Calculated properties

DFT-HSE06 predicts that Pd substituting for Au in La6Ir2CoAu (space group R3) (1 in 4) has an electronic density of states near the Fermi level (within about 0.4 eV) of 0.604 states/eV per atom.
r2SCAN+rVV10 gives Ni2Se3S (space group C2/m) an electronic density of states near the Fermi level (within about 0.4 eV) of 0.442 states/eV per atom.
SCAN+rVV10 gives C substituting for N (CN) (site 2 of 2) in InHf4N3 (space group P6_3/mmc) (1 of 18 replaced) an electronic density of states near the Fermi level (within about 0.4 eV) of 0.223 states/eV per atom.
DFT-r2SCAN predicts that Li substituting for Ag (LiAg) in AgRhF6 (space group R-3) (1 of 4 replaced) has an electronic density of states near the Fermi level (within about 0.4 eV) of 0.414 states/eV per atom, a degree of spin polarisation around EF of -90.49 %, a total spin magnetic moment of the cell of 8 μ_B and a maximum local spin moment of 0.848 μ_B.